Relaxed structures from a DFT study of these cases:
- a Ge dangling bond (backed by two Ge and one O) with Al in place of the Ge near the interface of GeO2 on Ge(001)
- a Ge dangling bond (backed by two Ge and one O) near the interface of GeO2 on Ge(001)

They can include metastable forms and reference structures, such as a clean host or a free molecule. Learned potentials proposed many of the starting structures, and made any amorphous part.

A periodic cell (AlGe123H5O63, charge -1, net moment 1 μB), relaxed in r2SCAN:
192
Lattice="11.3532 0 0 0 11.3532 0 0.4811 -0.3806 28.5721" pbc="T T T"
O 5.001 4.896 0.129
H 4.386 9.3 0.068
O 5.824 0.513 0.571
O 3.184 2.851 0.826
O 8.601 8.252 0.792
H 11.153 5.427 0.984
Ge 7.215 1.347 1.323
Ge 2.042 7.44 1.281
Ge 9.783 9.495 1.327
Ge 2.005 1.665 1.459
Ge 4.297 4.056 1.526
Ge 10.201 4.37 1.542
Ge 3.883 9.184 1.491
Ge 7.471 7.139 1.663
Ge 0.219 8.418 2.665
Ge 3.084 11.197 2.726
Ge 8.625 11.204 2.678
Ge 0.211 2.772 2.775
Ge 5.935 2.801 2.829
Ge 2.961 5.656 2.769
Ge 5.756 8.379 2.872
Ge 8.766 5.623 3.033
Ge 10.096 1.289 4.111
Ge 4.516 1.282 4.18
Ge 1.574 4.224 4.223
Ge 1.548 9.9 4.165
Ge 7.208 9.881 4.201
Ge 7.284 4.188 4.32
Ge 4.419 6.933 4.295
Ge 10.238 7.074 4.282
Ge 0.143 -0.071 5.613
Ge 8.734 2.723 5.623
Ge 3.051 2.753 5.561
Ge 2.989 8.452 5.603
Ge 8.705 8.486 5.598
Ge 5.881 -0.063 5.688
Ge 0.223 5.62 5.712
Ge 5.843 5.569 5.727
Ge 1.601 1.363 6.997
Ge 7.297 7.054 7.037
Ge 4.423 9.857 7.045
Ge 7.314 1.349 7.09
Ge 4.427 4.135 7.095
Ge 10.125 4.176 7.06
Ge 1.633 7.044 7.104
Ge 10.096 9.88 7.075
Ge 3.008 -0.055 8.438
Ge 8.712 -0.056 8.525
Ge 0.214 2.773 8.463
Ge 5.882 2.757 8.505
Ge 3.036 5.599 8.51
Ge 8.697 5.622 8.45
Ge 0.181 8.459 8.489
Ge 5.869 8.457 8.465
Ge 4.426 1.341 9.889
Ge 10.161 1.374 9.913
Ge 1.605 4.179 9.929
Ge 7.294 4.224 9.894
Ge 4.472 7.032 9.903
Ge 10.111 7.022 9.896
Ge 1.61 9.895 9.891
Ge 7.268 9.873 9.92
Ge 5.821 -0.064 11.323
Ge 0.221 -0.044 11.34
Ge 3.04 2.756 11.346
Ge 8.761 2.847 11.295
Ge 5.867 5.612 11.334
Ge 11.521 5.603 11.325
Ge 3.044 8.474 11.294
Ge 8.706 8.453 11.32
Ge 7.274 1.439 12.614
Ge 7.29 7.028 12.738
Ge 1.61 7.05 12.68
Ge 10.151 9.878 12.728
Ge 1.632 1.349 12.813
Ge 4.435 4.206 12.767
Ge 10.148 4.209 12.826
Ge 4.411 9.882 12.788
Ge 8.681 0.035 13.988
Ge 5.912 2.79 14.138
Ge 2.956 5.623 14.138
Ge 11.578 8.428 14.145
Ge 5.868 8.455 14.143
Ge 8.73 5.694 14.203
Ge 3 -0.097 14.3
Ge 0.289 2.817 14.255
Ge 7.32 9.957 15.412
Ge 10.127 1.312 15.498
Ge 4.372 7.062 15.522
Ge 4.552 1.331 15.589
Ge 7.309 4.234 15.587
Ge 10.232 7.027 15.633
Ge 1.589 4.351 15.747
Ge 1.545 9.782 15.761
Ge 9.156 8.966 16.626
Ge 3.388 3.092 16.823
Ge 10.902 10.778 16.849
Ge 8.957 2.95 16.866
Ge 5.652 5.508 16.873
Ge 5.999 -0.097 16.956
Ge 3.087 8.38 17.163
Al 11.216 5.42 17.288
O 10.092 4.15 17.397
O 4.556 4.263 17.515
H 6.901 0.765 17.834
O 6.282 6.525 18.19
O 8.406 8.669 18.22
O 2.792 2.258 18.28
O 8.426 2.219 18.407
Ge 4.629 9.817 18.367
O 10.944 0.031 18.546
O 2.635 7.21 18.495
O 11.438 6.197 18.824
O 0.741 9.011 19.094
O 3.67 10.996 19.287
Ge 1.179 7.355 19.481
O 6.642 4.006 19.572
Ge 9.109 8.085 19.743
O 5.376 8.838 19.652
Ge 6.144 7.277 19.765
Ge 2.555 2.881 19.878
Ge 8.13 3.101 19.874
O 0.947 3.562 19.906
Ge 11.168 10.277 19.885
O 3.659 4.177 20.25
O 9.482 4.116 20.333
O 7.679 7.496 20.58
O 9.713 9.569 20.553
Ge 5.325 4.451 20.666
Ge 3.799 0.222 20.914
O 5.342 6.178 20.891
O 2.716 1.592 21.051
Ge 11.004 3.671 21.068
O 0.724 11.068 21.134
O 7.866 1.969 21.17
O 1.196 7.283 21.25
O 5.433 0.747 21.278
O 10.809 2.18 21.932
O 3.422 10.252 21.975
Ge 6.383 1.965 22.088
O 5.686 3.574 22.144
O 11.333 4.862 22.276
Ge 11.492 0.678 22.469
Ge 0.477 6.475 22.638
O 5.633 8.414 22.553
O 10.175 -0.216 23.152
Ge 4.407 9.516 23.2
O 10.395 7.277 23.328
O 3.37 2.803 23.611
O 7.647 6.342 23.633
O 1.372 0.836 23.696
O 6.832 1.604 23.723
Ge 6.089 7.16 23.719
O 4.646 6.137 23.949
O 1.697 6.281 23.883
H 3.85 3.554 23.981
O 3.227 8.646 24.151
O 5.039 10.818 24.179
Ge 9.215 6.622 24.479
Ge 3.176 6.95 24.545
O 7.949 10.429 24.544
Ge 6.57 0.145 24.629
Ge 2.07 2.169 24.578
Ge 9.59 -0.289 24.791
O 0.854 3.401 24.802
O 9.973 5.165 25.094
O 6.055 8.22 25.127
H 9.624 1.018 25.559
O 10.458 9.768 25.575
Ge 11.21 4.256 25.94
O 8.769 7.614 25.872
O 2.763 1.525 26.051
O 6.465 0.687 26.294
O 3.083 6.708 26.278
Ge 7.149 8.001 26.453
O 1.707 10.174 26.492
O 10.377 2.98 26.818
O 11.79 7.72 26.925
Ge 11.524 9.443 26.892
Ge 2.674 0.135 27.089
O 0.877 5.074 27.117
O 6.47 6.599 27.235
Ge 1.723 6.608 27.406
O 6.963 9.442 27.435
O 4.232 10.762 27.428
Ge 5.977 10.916 27.529
O 8.116 4.326 27.69
Ge 9.366 3.21 28.241
Ge 6.972 5.435 28.445
O 10.823 9.934 28.425
O 1.824 0.622 28.539
O 8.622 1.632 28.535

A periodic cell (AlGe123H5O63, charge -2), relaxed in r2SCAN:
192
Lattice="11.3532 0 0 0 11.3532 0 0.4811 -0.3806 28.5721" pbc="T T T"
H 4.343 9.339 0.05
O 10.643 10.308 0.057
O 5.032 4.902 0.157
O 5.782 0.563 0.516
O 3.198 2.898 0.829
O 8.656 8.309 0.792
H 11.14 5.446 0.952
Ge 7.173 1.365 1.31
Ge 2.013 7.492 1.297
Ge 2.005 1.714 1.433
Ge 9.827 9.523 1.42
Ge 3.872 9.226 1.484
Ge 4.303 4.093 1.553
Ge 10.199 4.407 1.562
Ge 7.506 7.203 1.654
Ge 0.231 8.44 2.748
Ge 3.08 11.243 2.706
Ge 8.618 11.254 2.678
Ge 0.227 2.815 2.773
Ge 5.939 2.831 2.842
Ge 2.965 5.707 2.767
Ge 5.772 8.435 2.848
Ge 8.782 5.682 3.042
Ge 10.11 1.337 4.102
Ge 4.518 1.315 4.181
Ge 1.594 4.266 4.222
Ge 7.221 9.923 4.202
Ge 1.574 9.955 4.178
Ge 7.303 4.232 4.312
Ge 4.445 6.985 4.276
Ge 10.254 7.097 4.33
Ge 0.165 -0.012 5.61
Ge 3.075 2.804 5.56
Ge 8.767 2.779 5.614
Ge 3.03 8.511 5.592
Ge 8.725 8.538 5.607
Ge 5.901 -0.018 5.687
Ge 5.869 5.624 5.713
Ge 0.26 5.651 5.732
Ge 1.627 1.418 6.996
Ge 7.324 7.105 7.036
Ge 4.456 9.904 7.048
Ge 7.348 1.403 7.07
Ge 4.46 4.192 7.083
Ge 10.159 4.217 7.067
Ge 1.681 7.104 7.087
Ge 10.129 9.938 7.07
Ge 3.048 0.005 8.429
Ge 8.744 5.683 8.441
Ge 8.751 0.011 8.511
Ge 0.254 2.828 8.469
Ge 5.929 2.82 8.482
Ge 3.087 5.672 8.497
Ge 0.231 8.518 8.466
Ge 5.907 8.513 8.468
Ge 4.482 1.404 9.864
Ge 10.2 1.431 9.912
Ge 1.657 4.257 9.903
Ge 7.345 4.284 9.873
Ge 4.525 7.088 9.913
Ge 10.172 7.088 9.875
Ge 7.315 9.94 9.902
Ge 1.655 9.951 9.876
Ge 0.269 0.011 11.322
Ge 5.88 0.009 11.306
Ge 3.113 2.845 11.299
Ge 8.806 2.919 11.286
Ge 0.233 5.677 11.306
Ge 5.948 5.67 11.33
Ge 3.099 8.548 11.289
Ge 8.768 8.526 11.286
Ge 7.323 1.517 12.614
Ge 1.712 1.431 12.728
Ge 1.672 7.117 12.671
Ge 7.384 7.1 12.716
Ge 10.19 9.942 12.716
Ge 4.519 4.258 12.755
Ge 10.206 4.29 12.802
Ge 4.486 9.959 12.772
Ge 8.736 0.124 13.986
Ge 3.093 5.721 14.1
Ge 0.284 8.514 14.122
Ge 5.952 8.512 14.105
Ge 3.068 0.027 14.231
Ge 5.977 2.847 14.178
Ge 0.369 2.872 14.162
Ge 8.825 5.79 14.211
Ge 7.368 10.036 15.393
Ge 10.226 1.408 15.464
Ge 4.41 7.236 15.523
Ge 4.619 1.361 15.635
Ge 7.386 4.337 15.592
Ge 1.693 4.387 15.604
Ge 1.7 9.864 15.636
Ge 10.346 7.097 15.678
Ge 9.241 9.074 16.584
Ge 11.065 10.842 16.746
Ge 9.096 3.076 16.837
Ge 3.424 3.162 16.809
Ge 5.687 5.622 16.843
Ge 5.921 -0.223 17.017
Ge 2.712 8.143 17.088
Al 11.456 5.429 17.228
O 10.232 4.248 17.451
O 4.574 4.369 17.472
H 6.776 0.609 17.979
O 8.395 8.864 18.158
Ge 4.31 9.639 18.21
O 8.543 2.222 18.309
O 2.675 2.423 18.258
O 6.373 6.487 18.258
O 11.224 0.028 18.468
O 0.89 6.043 18.653
O 3.525 10.946 19.177
O 0.773 8.864 19.289
O 6.666 3.892 19.494
O 5.01 8.685 19.58
Ge 8.157 2.996 19.809
O 9.98 7.062 19.844
Ge 0.371 7.218 19.783
Ge 6.048 7.312 19.769
Ge 8.901 8.436 19.762
Ge 11.282 10.312 19.837
Ge 2.565 2.922 19.913
O 0.947 3.503 20.204
O 3.694 4.223 20.207
O 9.479 3.97 20.416
O 9.71 9.828 20.469
Ge 5.38 4.387 20.601
O 7.482 7.911 20.586
Ge 3.774 0.126 20.801
O 5.515 6.093 20.942
O 2.864 1.603 21.022
O 7.843 1.78 21.019
O 0.788 -0.237 21.116
O 5.444 0.524 21.205
Ge 10.933 3.524 21.272
O 1.018 7.081 21.416
Ge 6.368 1.803 21.947
O 3.347 10.203 21.913
O 5.691 3.416 22.03
O 10.678 2.022 22.118
Ge 11.555 0.576 22.54
O 11.104 4.733 22.506
O 5.516 8.333 22.547
Ge 11.676 6.335 22.824
Ge 4.3 9.465 23.154
O 10.466 10.825 23.328
O 10.29 7.229 23.479
O 1.512 0.89 23.649
O 6.8 1.492 23.601
O 3.296 3.035 23.579
O 7.535 6.268 23.687
Ge 5.983 7.103 23.728
H 3.806 3.743 23.991
O 4.541 6.085 23.985
O 1.586 6.183 24.037
O 3.107 8.595 24.102
O 4.974 10.738 24.152
O 7.932 10.377 24.427
Ge 6.524 0.062 24.541
Ge 2.094 2.256 24.557
Ge 9.084 6.547 24.562
Ge 3.082 6.92 24.581
Ge 9.537 -0.297 24.788
O 0.773 3.354 24.854
O 5.969 8.19 25.122
O 9.848 5.098 25.188
H 9.48 1.137 25.276
O 8.673 7.589 25.917
O 2.864 1.617 25.998
Ge 11.163 4.252 25.983
O 10.14 9.962 26.009
O 6.449 0.639 26.201
O 3.059 6.751 26.327
O 1.584 10.381 26.369
Ge 7.052 7.997 26.461
O 0.454 7.834 26.832
O 10.391 2.967 26.895
Ge 2.657 0.233 27.03
Ge 11.513 9.552 26.965
O 0.809 5.152 27.116
O 6.389 6.605 27.27
Ge 1.665 6.681 27.416
O 6.881 9.445 27.426
O 4.18 10.786 27.384
Ge 5.929 10.938 27.483
O 8.128 4.368 27.703
Ge 9.348 3.23 28.283
O 1.828 0.739 28.482
O 8.585 1.658 28.533
Ge 6.98 5.467 28.467

A periodic cell (AlGe123H5O63), relaxed in r2SCAN:
192
Lattice="11.3532 0 0 0 11.3532 0 0.4811 -0.3806 28.5721" pbc="T T T"
O 5.005 4.89 0.126
H 4.394 9.289 0.061
O 5.824 0.51 0.574
O 3.187 2.845 0.826
O 8.605 8.248 0.792
H 11.165 5.42 0.984
Ge 7.219 1.344 1.313
Ge 2.043 7.432 1.27
Ge 9.787 9.492 1.319
Ge 2.006 1.659 1.451
Ge 4.301 4.051 1.518
Ge 10.205 4.362 1.529
Ge 3.886 9.174 1.481
Ge 7.475 7.13 1.652
Ge 0.225 8.412 2.657
Ge 3.09 11.189 2.715
Ge 8.629 11.2 2.671
Ge 0.213 2.766 2.767
Ge 5.941 2.796 2.822
Ge 2.963 5.652 2.761
Ge 5.76 8.371 2.863
Ge 8.772 5.615 3.022
Ge 10.101 1.282 4.102
Ge 4.521 1.274 4.166
Ge 1.578 4.217 4.211
Ge 1.554 9.893 4.154
Ge 7.214 9.873 4.189
Ge 7.291 4.181 4.31
Ge 4.425 6.925 4.285
Ge 10.245 7.066 4.269
Ge 3.057 2.745 5.549
Ge 8.74 2.714 5.615
Ge 2.994 8.444 5.594
Ge 8.711 8.475 5.588
Ge 0.15 11.275 5.604
Ge 5.887 -0.072 5.677
Ge 0.23 5.613 5.703
Ge 5.849 5.562 5.719
Ge 1.608 1.355 6.986
Ge 10.133 4.167 7.047
Ge 7.307 7.043 7.027
Ge 4.43 9.849 7.031
Ge 7.319 1.338 7.078
Ge 4.432 4.126 7.082
Ge 1.64 7.035 7.094
Ge 10.103 9.87 7.061
Ge 3.017 -0.064 8.43
Ge 8.704 5.607 8.445
Ge 8.719 -0.067 8.516
Ge 5.886 2.746 8.496
Ge 0.222 2.764 8.455
Ge 3.045 5.589 8.503
Ge 0.188 8.45 8.482
Ge 5.878 8.449 8.454
Ge 4.431 1.333 9.88
Ge 10.167 1.362 9.898
Ge 1.611 4.17 9.918
Ge 7.299 4.207 9.885
Ge 4.485 7.025 9.888
Ge 10.117 7.013 9.883
Ge 1.618 9.888 9.878
Ge 7.273 9.867 9.909
Ge 0.23 -0.051 11.331
Ge 5.828 -0.072 11.327
Ge 3.045 2.748 11.346
Ge 8.757 2.816 11.293
Ge 5.882 5.606 11.328
Ge 11.528 5.594 11.321
Ge 8.714 8.445 11.318
Ge 3.059 8.468 11.284
Ge 7.28 1.41 12.631
Ge 1.626 7.045 12.658
Ge 7.295 7.029 12.735
Ge 10.16 9.871 12.714
Ge 1.643 1.331 12.804
Ge 4.453 4.196 12.753
Ge 10.148 4.188 12.802
Ge 4.418 9.877 12.782
Ge 8.693 -0.003 14.023
Ge 2.974 5.623 14.128
Ge 0.253 8.43 14.133
Ge 0.279 2.795 14.246
Ge 5.922 2.79 14.152
Ge 8.733 5.666 14.204
Ge 5.869 8.438 14.163
Ge 3.004 -0.106 14.312
Ge 7.304 9.934 15.442
Ge 10.127 1.305 15.511
Ge 4.358 7.067 15.536
Ge 4.559 1.327 15.58
Ge 7.3 4.243 15.605
Ge 10.231 7.041 15.578
Ge 1.57 4.356 15.687
Ge 1.548 9.783 15.772
Ge 9.193 8.962 16.694
Ge 3.373 3.105 16.839
Ge 8.946 2.943 16.877
Ge 5.648 5.531 16.903
Ge 10.924 10.799 16.884
Ge 6 -0.087 16.986
Ge 3.085 8.394 17.186
O 10.101 4.153 17.339
Al 11.222 5.418 17.306
O 4.543 4.274 17.506
H 6.92 0.786 17.834
O 6.234 6.573 18.206
O 8.496 8.531 18.242
O 2.762 2.272 18.276
O 8.419 2.238 18.421
Ge 4.618 9.835 18.397
O 2.623 7.245 18.516
O 10.98 0.069 18.559
O 11.471 6.186 18.819
O 0.686 9.022 19.097
O 3.66 11.029 19.289
Ge 1.159 7.379 19.501
O 6.639 4.037 19.574
O 5.366 8.868 19.675
Ge 6.137 7.305 19.804
Ge 2.541 2.888 19.888
Ge 8.121 3.125 19.891
O 0.937 3.571 19.899
Ge 9.166 8.03 19.852
Ge 11.134 10.302 19.909
O 3.661 4.176 20.227
O 9.489 4.131 20.315
O 9.641 9.653 20.528
O 7.65 7.538 20.629
Ge 5.316 4.466 20.675
Ge 3.789 0.237 20.929
O 5.31 6.192 20.897
O 2.696 1.601 21.057
Ge 11 3.679 21.073
O 7.857 1.993 21.183
O 0.717 11.068 21.152
O 5.422 0.777 21.267
O 1.199 7.297 21.262
O 10.802 2.185 21.923
O 3.42 10.256 21.971
Ge 6.371 1.98 22.101
O 5.679 3.592 22.15
O 11.336 4.871 22.275
Ge 11.484 0.688 22.482
Ge 0.466 6.487 22.646
O 5.621 8.417 22.555
O 10.161 -0.195 23.165
Ge 4.399 9.521 23.205
O 10.377 7.285 23.324
O 3.379 2.801 23.615
O 7.635 6.341 23.639
O 1.371 0.845 23.699
O 6.822 1.613 23.73
Ge 6.079 7.164 23.722
O 4.635 6.143 23.949
O 1.681 6.295 23.895
H 3.857 3.553 23.984
O 3.216 8.655 24.154
O 5.03 10.83 24.174
Ge 9.204 6.625 24.48
Ge 3.167 6.958 24.546
Ge 6.561 0.15 24.633
Ge 2.075 2.175 24.581
O 7.939 10.433 24.551
Ge 9.579 -0.285 24.804
O 0.863 3.413 24.797
O 9.974 5.171 25.089
O 6.044 8.226 25.129
H 9.613 1.012 25.585
O 10.454 9.765 25.573
Ge 11.211 4.261 25.932
O 8.762 7.615 25.875
O 2.762 1.527 26.055
O 6.452 0.691 26.298
O 3.079 6.716 26.281
Ge 7.142 8.005 26.452
O 1.706 10.17 26.491
O 10.381 2.98 26.807
O 11.78 7.721 26.941
Ge 11.52 9.445 26.889
Ge 2.671 0.133 27.085
O 0.872 5.074 27.119
O 6.462 6.602 27.236
Ge 1.717 6.608 27.399
O 6.957 9.442 27.441
O 4.226 10.76 27.444
Ge 5.971 10.915 27.53
O 8.119 4.324 27.681
Ge 9.368 3.206 28.226
Ge 6.973 5.431 28.432
O 10.821 9.939 28.424
O 1.819 0.618 28.537
O 8.626 1.629 28.529

A periodic cell (AlGe123H5O63, charge -1, net moment 1 μB), relaxed in r2SCAN:
192
Lattice="11.3532 0 0 0 11.3532 0 0.4811 -0.3806 28.5721" pbc="T T T"
H 4.342 9.333 0.047
O 10.645 10.305 0.056
O 5.028 4.901 0.155
O 5.778 0.56 0.524
O 3.195 2.894 0.831
O 8.653 8.306 0.791
H 11.14 5.444 0.953
Ge 7.172 1.363 1.307
Ge 2.01 7.487 1.293
Ge 2 1.711 1.428
Ge 9.826 9.519 1.414
Ge 4.301 4.09 1.549
Ge 3.869 9.22 1.479
Ge 10.195 4.405 1.554
Ge 7.503 7.197 1.645
Ge 0.229 8.437 2.743
Ge 3.077 11.239 2.698
Ge 8.617 11.251 2.673
Ge 0.222 2.814 2.767
Ge 5.937 2.829 2.837
Ge 2.963 5.705 2.763
Ge 5.77 8.43 2.841
Ge 8.779 5.679 3.034
Ge 10.107 1.334 4.095
Ge 4.514 1.312 4.171
Ge 1.59 4.264 4.214
Ge 7.218 9.92 4.193
Ge 1.572 9.953 4.171
Ge 7.301 4.23 4.305
Ge 4.443 6.983 4.27
Ge 10.251 7.093 4.321
Ge 0.164 -0.014 5.602
Ge 3.072 2.801 5.55
Ge 8.764 2.777 5.606
Ge 3.028 8.508 5.585
Ge 8.723 8.535 5.598
Ge 5.898 -0.02 5.677
Ge 0.257 5.649 5.724
Ge 5.867 5.622 5.706
Ge 1.625 1.417 6.986
Ge 7.323 7.102 7.027
Ge 4.454 9.902 7.036
Ge 7.343 1.4 7.059
Ge 4.456 4.19 7.072
Ge 10.157 4.214 7.057
Ge 1.678 7.102 7.078
Ge 10.126 9.935 7.057
Ge 3.047 0.004 8.42
Ge 8.742 5.679 8.434
Ge 8.748 0.007 8.501
Ge 0.251 2.825 8.461
Ge 5.924 2.817 8.473
Ge 3.086 5.67 8.488
Ge 0.228 8.517 8.458
Ge 5.906 8.512 8.458
Ge 4.479 1.402 9.854
Ge 10.194 1.427 9.898
Ge 1.655 4.255 9.891
Ge 7.339 4.28 9.862
Ge 4.524 7.089 9.899
Ge 10.17 7.086 9.863
Ge 7.312 9.939 9.892
Ge 1.653 9.952 9.864
Ge 0.266 0.013 11.314
Ge 5.877 0.007 11.304
Ge 3.108 2.846 11.295
Ge 8.794 2.907 11.277
Ge 0.231 5.676 11.3
Ge 5.948 5.674 11.323
Ge 3.097 8.549 11.277
Ge 8.768 8.525 11.281
Ge 7.32 1.505 12.616
Ge 1.714 1.426 12.72
Ge 4.524 4.254 12.741
Ge 1.672 7.119 12.654
Ge 7.38 7.107 12.708
Ge 10.192 9.942 12.703
Ge 10.195 4.281 12.779
Ge 4.481 9.957 12.76
Ge 8.741 0.113 13.997
Ge 3.099 5.731 14.095
Ge 0.295 8.519 14.117
Ge 5.946 8.51 14.113
Ge 3.062 0.024 14.235
Ge 0.353 2.867 14.161
Ge 5.977 2.853 14.183
Ge 8.815 5.774 14.207
Ge 7.356 10.034 15.393
Ge 10.226 1.401 15.472
Ge 4.402 7.244 15.528
Ge 4.618 1.359 15.619
Ge 7.379 4.338 15.598
Ge 1.682 4.393 15.567
Ge 10.337 7.098 15.635
Ge 1.706 9.859 15.643
Ge 9.247 9.078 16.608
Ge 9.086 3.068 16.848
Ge 3.412 3.172 16.835
Ge 11.078 10.846 16.766
Ge 5.687 5.635 16.859
Ge 5.919 -0.216 17.037
Ge 2.711 8.145 17.11
Al 11.452 5.435 17.251
O 10.237 4.248 17.419
O 4.566 4.379 17.465
H 6.784 0.635 17.971
O 8.399 8.841 18.164
Ge 4.306 9.644 18.236
O 8.543 2.226 18.321
O 2.661 2.434 18.268
O 6.362 6.5 18.268
O 11.237 0.029 18.481
O 0.897 6.058 18.653
O 3.529 10.961 19.186
O 0.777 8.864 19.294
O 6.674 3.904 19.502
O 5.015 8.695 19.596
Ge 8.162 3.004 19.826
O 9.987 7.057 19.839
Ge 0.379 7.221 19.802
Ge 6.047 7.317 19.792
Ge 8.908 8.43 19.776
Ge 2.566 2.929 19.933
Ge 11.291 10.312 19.854
O 0.956 3.53 20.213
O 3.71 4.221 20.196
O 9.496 3.975 20.403
O 9.712 9.829 20.467
Ge 5.389 4.388 20.617
O 7.487 7.91 20.596
Ge 3.776 0.133 20.818
O 2.856 1.605 21.032
O 7.849 1.788 21.033
O 5.512 6.096 20.954
O 0.796 -0.24 21.13
O 5.447 0.542 21.195
Ge 10.938 3.531 21.282
O 1.024 7.078 21.428
O 3.355 10.198 21.914
Ge 6.373 1.806 21.963
O 5.698 3.421 22.044
O 10.684 2.02 22.107
O 11.096 4.74 22.514
Ge 11.559 0.579 22.553
O 5.52 8.331 22.551
Ge 11.679 6.337 22.843
Ge 4.303 9.462 23.162
O 10.464 10.832 23.331
O 10.295 7.237 23.489
O 6.803 1.491 23.613
O 3.3 3.042 23.582
O 1.521 0.895 23.651
O 7.543 6.274 23.691
Ge 5.99 7.106 23.738
H 3.824 3.735 24.002
O 4.549 6.086 23.994
O 1.594 6.178 24.046
O 3.109 8.593 24.105
O 4.975 10.745 24.147
O 7.933 10.376 24.43
Ge 6.526 0.058 24.551
Ge 2.102 2.26 24.564
Ge 9.088 6.551 24.572
Ge 3.089 6.919 24.59
Ge 9.536 -0.297 24.796
O 0.775 3.354 24.855
O 5.973 8.2 25.125
O 9.856 5.103 25.191
H 9.477 1.135 25.287
O 8.675 7.588 25.929
O 2.872 1.617 26.001
Ge 11.167 4.251 25.986
O 10.142 9.954 26.007
O 6.448 0.635 26.209
O 3.064 6.752 26.335
O 1.584 10.38 26.366
Ge 7.052 7.999 26.468
O 0.455 7.831 26.836
O 10.392 2.964 26.893
Ge 2.657 0.232 27.029
Ge 11.516 9.55 26.963
O 0.814 5.146 27.122
O 6.383 6.604 27.266
Ge 1.665 6.678 27.415
O 6.88 9.442 27.439
O 4.177 10.783 27.394
Ge 5.926 10.935 27.49
O 8.122 4.362 27.697
Ge 9.344 3.226 28.276
O 1.822 0.738 28.479
O 8.585 1.653 28.532
Ge 6.976 5.463 28.457
